At the RPBE level, W at the (11-21)[1-100] symmetric tilt boundary in hexagonal close-packed Ru (1.19 solute atoms/nm²) (remark: the same calculation in r2SCAN missed its lab check) shows a segregation energy from its most stable site in bulk Ru (negative if bound) (most stable site) of -0.15 eV.